According to DFT (PBE), CdCaSbI (Pmm2) (at a pressure of 1 GPa) has a mean electron effective mass of 0.25 electron masses.
At the DFT (PBEsol) level, 14H-silicon carbide (P3m1) (-0.8% (0001) biaxial strain) shows a mean electron effective mass of 0.47 electron masses. Measurements on unstrained SiC (phase not stated) find an electron mass of 0.6 m_e (mean value).
At the DFT (r2SCAN) level, chalcopyrite ZnGeP2 (I-42d) shows a mean electron effective mass of 0.76 electron masses.
At the GLLB-SC level, LiAgP2S6 (C2) (-1.5% biaxial strain in the (010) plane) shows a mean electron effective mass of 2.12 electron masses.
According to DFT (PBEsol), Ti2CaBaO6 (P4/mmm) has a mean electron effective mass of 0.55 electron masses.
At the DFT (PBE) level, aluminum tantalate (AlTaO4) (C2/m) (-3% equibiaxial strain in (001), other strain components zero) shows a mean electron effective mass of 1.05 electron masses.
At the AM05 level, Si8CGe7 (C2) (-0.75% biaxial strain in the (001) plane) (remark: doubtful: the gap is so narrow that the bands may be inverted) shows a mean electron effective mass of 0.28 electron masses.
At the DFT (PBE) level, ZrHfSi2O8 (I-4m2) (-4.5% (110) biaxial strain) shows a mean electron effective mass of 1.60 electron masses.
At the DFT (PBE) level, CsGeI2Br (Pmmm) (-1% (001) biaxial strain) (remark: doubtful) shows a mean electron effective mass of 0.20 electron masses.
At the DFT (PBE) level, Pb2BaAs2O8 (P1) (-2% (010) biaxial strain) shows a mean electron effective mass of 0.54 electron masses.
At the DFT (r2SCAN) level, CoVSi (F-43m) (-3% equibiaxial strain in (001), other strain components zero) shows a mean electron effective mass of 0.29 electron masses.
At the DFT (r2SCAN) level, 3R-RhCuO2 ([1-100] axis strained uniaxially by +0.8%) (remark: doubtful) shows a mean electron effective mass of 0.56 electron masses.
At the RPBE level, Ba3Ti2SnO9 (Cmm2) shows a mean electron effective mass of 1.31 electron masses.
At the DFT (PBE) level, TiSiC2 (Cm) (-1.6% (001) biaxial strain) (remark: doubtful) shows a mean electron effective mass of 1.65 electron masses.
According to PBE+D3(BJ), W4Se5Te3 (Cm) (-0.75% uniaxial strain along [001]) (remark: doubtful: the k-points may have missed a band edge, or a crossing of bands) has a mean electron effective mass of 0.44 electron masses.
At the DFT (PBE) level, InYSi2O7 (C2) shows a mean electron effective mass of 0.47 electron masses.
According to DFT (PBE), InNaGeS4 (P6_3) has a mean electron effective mass of 0.20 electron masses.
At the DFT (PBEsol) level, SnPb4Te5 (C2/m) (-0.5% (100) biaxial strain) (remark: doubtful) shows a mean electron effective mass of 0.12 electron masses.
According to PBE+D3(BJ), orthorhombic antimony selenide (Pnma) (+3% (100) biaxial strain) has a mean electron effective mass of 0.26 electron masses. As measured, unstrained Sb2Se3 (Pnma) has an electron mass of 2.2 m_e.
At the DFT (PBEsol) level, gadolinium oxytelluride (Gd2O2Te) (I4/mmm) shows a mean electron effective mass of 3.62 electron masses.
At the DFT (PBE) level, Cu2ClBr (P3m1) (+1.6% equibiaxial strain in (0001), other strain components zero) shows a mean electron effective mass of 0.17 electron masses.
At the DFT (PBE) level, ScCdInO4 (R3m) (-3% biaxial strain in the (11-20) plane) shows a mean electron effective mass of 0.28 electron masses.
According to DFT (r2SCAN), sodium hexachlorostannate (Na2SnCl6) (Fm-3m) has a mean electron effective mass of 0.45 electron masses.
According to DFT (PBEsol), Al7GaP8 (Pm) ([010] axis strained uniaxially by +2%) has a mean electron effective mass of 0.32 electron masses.
According to DFT (r2SCAN), ZrHfGe2O8 (C2/m) ([010] axis strained uniaxially by +1%) has a mean electron effective mass of 0.35 electron masses.
At the DFT-LDA level, InYBa2Se5 (Cmc2_1) (+0.5% (001) biaxial strain) shows a mean electron effective mass of 0.19 electron masses.
According to DFT (r2SCAN), rubidium hydroxide (RbOH) (P2_1/m) (+1.5% equibiaxial strain in (010), other strain components zero) has a mean electron effective mass of 0.44 electron masses.
According to DFT (PBE), AgCuS (Pnma) (+1.5% uniaxial strain along [010]) (remark: doubtful) has a mean electron effective mass of 0.48 electron masses.
According to GFN1-xTB (tight binding), alpha-silicon nitride (P31c) has a mean electron effective mass of 0.88 electron masses. Measurements on Si3N4 (amorphous) find an electron mass of 0.5 m_e (film, approximate value).
According to PBE+U, SnTiBa2O6 (P4/mmm) has a mean electron effective mass of 0.39 electron masses.
At the DFT (r2SCAN) level, Ti2ZrHfO8 (C222) (-1% (100) biaxial strain) (remark: doubtful) shows a mean electron effective mass of 0.81 electron masses.
At the DFT-LDA level, GeSi11 (Pmm2) (uniaxial [010] strain of +3%, laterally clamped) (remark: doubtful: the gap is so narrow that the bands may be inverted) shows a mean electron effective mass of 0.29 electron masses.